DFT results

bare Co(0001), surface Co atom (bonded to 9 Co, and to 2 F of the adsorbate; 0.1 Å above the adsorbate-free surface's top heavy atom) beside reacted F2 (split into 2 × F (on Co)), coverage 1.19 per nm² by PBEsol ΔSCF on r²SCAN+rVV10 geometries (remark: its lab check passed, but had no case like this; other products may be lower; about the mean of a spin-split line) => core-level Co 2p3/2 binding-energy shift (relative to the substrate's own line) -0.21 eV
clean Si-Co-Si trilayer-terminated CoSi2(111), surface Co atom (bonded to 7 Si, and to C of the adsorbate; 0.4 Å below the adsorbate-free surface's top heavy atom) beside reacted CF3 (split into CF2 (on Co and Si) and F (on Si)), adsorbed at an areal density of 0.91/nm² by PBEsol ΔSCF on r²SCAN+rVV10 geometries (remark: its lab check passed, but had no case like this; other products may be lower) => core-level Co 2p3/2 binding-energy shift (relative to the substrate's own line) -0.02 eV